ordered Ga0.8Al0.2As (100) [I-4] (9.0-Å-thick slab) was studied in PBEsol, where its surface energy γ equals 0.97 J/m².

L1₁-ordered CuPt (10-10) (6.3-Å-thick slab) was studied in PBE, where its surface energy γ equals 1.80 J/m².

ordered Ta0.5Nb0.5As0.5P0.5 (010) [Pc] (14.3-Å-thick slab) was studied in MACE-MPA-0 (machine-learned potential), where its surface energy γ equals 1.65 J/m².

Within SevenNet-0 (machine-learned potential), a (010)-oriented surface of FeNiB2 (iron nickel boride) [Pmn2_1] (5.1-Å-thick slab) is found to have a surface energy γ of 1.65 J/m².